We ran PBEsol on TiSnO4 (P2_12_12_1) (constrained to the TiVO4 lattice) (remark: doubtful: the cells may differ in a second way, such as a distortion that only some of them made, so their differences needn't come from the stated change) and found that its mean distance to the closest neighbouring atom is 1.907 Å and its avg. NN distance at the Sn site (6 neighbors) is 2.033 Å.

We ran PBEsol on Mg2CdHgSe4 (I-42m) and found that its minimum optical phonon frequency ω_min at the Γ point (imaginary modes negative) is 35.98 1/cm.

When LaY2Co2B2O3 (I4/mmm) is calculated with SOGGA, the formation energy from the elements is -1.89 eV atom⁻¹.

We ran PBEsol on MnPt7 (I4/mmm) (uniaxial strain ∥ [110]: +0.5%) and found that its lattice constant a is 3.898 Å, its c is 15.56 Å, its ρ is 19.95 g/cm³, its mean distance to the closest neighbouring atom is 2.723 Å, its shortest Mn–X distance (X in the first shell) is 2.714 Å and its maximum first-shell Mn–neighbour separation r_max is 2.765 Å.

When ZrPtS3Se (Pm) is calculated with r2SCAN+rVV10, the calculated band-gap energy is 0.87 eV.

We ran SevenNet-l3i5+D3(BJ) (machine-learned potential) on InSiTe3 (P-31m) (+0.5% biaxial strain in the (0001) plane) and found that its V/N is 30.9 Å³ per atom.

We ran LDA on PbMoF6 (R-3m) and found that its formation energy from the elements is -2.68 eV atom⁻¹.

We ran HSE06 on Ta4BC (P4/mbm) and found that its V/N is 13.2 Å³ per atom.

When CaCu4In (F-43m) (at 6 GPa) is calculated with PBEsol, the near-Fermi-level density of states (DOS, window half-width ≈ 0.2 eV) is 0.451 states/eV per atom.

We ran r2SCAN on LuScTa2O8 (P2) (+0.75% isotropic strain within the (100) plane) and found that its V/N is 12.2 Å³ per atom.

We ran PBEsol on CsKTeF6 (P312) (applied [0001]–[11-20] shear of +2.4%) and found that its photon energy at which the absorption coefficient reaches 10 μm⁻¹ is 4.297 eV, its reflectance at 589 nm is 5.592 %, its RI at 589 nm is 1.619, its extinction coefficient k at 589 nm is 0.000, its RI at 193 nm is 1.638 and its extinction coefficient k at 193 nm is 0.001.

When ordered YP0.25Sb0.75 (Cmmm) is calculated with MACE-MPA-0 (machine-learned potential), the minimum optical phonon frequency ω_min at the Γ point (imaginary modes negative) is 66.30 1/cm.

When CaMnCl6 (R-3) is calculated with PET-OMat-S (machine-learned potential), the formation energy from the elements is -1.57 eV atom⁻¹.

When Ta3Nb3W4Mo4 (Amm2) (Amm2-type order, 33% pairs of dissimilar atoms) is calculated with SOGGA, the near-Fermi-level density of states (DOS, window half-width ≈ 0.4 eV) is 0.639 states/eV per atom.

We ran MACE-MPA-0 (machine-learned potential) on GaAl4P4As (I-4) and found that its V/N is 21.2 Å³ per atom.

We ran PBEsol on ScMnCl5 (C2/c) and found that its formation energy from the elements is -1.65 eV atom⁻¹.

We ran PBEsol on Mg3Cd2HgTe6 (Cm) (uniaxial strain ∥ [100]: -3%) and found that its V/N is 33.6 Å³ per atom.

When Mg3ZnSTe3 (R3m) is calculated with PBEsol, the V/N is 29.1 Å³ per atom.

When Nb4W2AgCu (R-3m) is calculated with PBEsol, the V/N is 16.4 Å³ per atom.

We ran r2SCAN on CrPt12Zn3 (P4/mmm) (-0.5% isotropic strain within the (001) plane) and found that its magnetization M is 0.17 μB per atom.

When GeBi2S2Te2 (Imm2) is calculated with r2SCAN+rVV10+SOC, the V/N is 29.9 Å³ per atom.

We ran r2SCAN on PtCu5Al (R3m) and found that its lattice constant a is 2.665 Å, its c is 43.27 Å, its ρ is 10.11 g/cm³ and its mean distance to the closest neighbouring atom is 2.545 Å.

We ran SOGGA on Ag2HfSe3 (C2/m) (remark: doubtful: it includes the strain energy of another functional's geometry) and found that its formation energy from the elements is -0.60 eV atom⁻¹.

We ran r2SCAN on FeIr8 (I4/mmm) (+1% isotropic strain within the (001) plane) and found that its magnetization M is 0.22 μB per atom.

We ran r2SCAN+rVV10 on MnFe2PdCo2 (P4mm) (remark: doubtful: it relaxed to a cell whose proportions differ from the given one's by over 8%) and found that its calculated band-gap energy is 0.00 eV.

We ran rVV10 on SnPt2S3Se3 (P3m1) (remark: doubtful: the gap is so narrow that the bands may be inverted) and found that its effective mass of electrons is 0.47 m0.

We ran PBEsol on MgSn2HgTe4 (P2/m) and found that its V/N is 28.8 Å³ per atom.

We ran PBEsol on RuCo3NiAg3 (P1) (P1-type order, 43% pairs of dissimilar atoms) and found that its ρ is 10.38 g/cm³, its mean distance to the closest neighbouring atom is 2.472 Å, its lattice constant a is 4.860 Å, its b is 5.245 Å and its c is 8.913 Å.

We ran SevenNet-0 (machine-learned potential) on Nb2Co3Mo (R-3m) (remark: without LO-TO splitting) and found that its highest optical phonon frequency at Γ is 266 1/cm.

When Cu4ScInAl2S4Se4 (C2) (+1% isotropic strain within the (100) plane) is calculated with HSE06, the calculated band-gap energy is 2.10 eV.

When InAlS3 (P63/mmc) (+1% biaxial strain in the (10-10) plane) is calculated with PBEsol, the V/N is 20.6 Å³ per atom.

When PtMoSe4 (C2/m) is calculated with r2SCAN+rVV10, the formation energy from the elements is -0.33 eV atom⁻¹.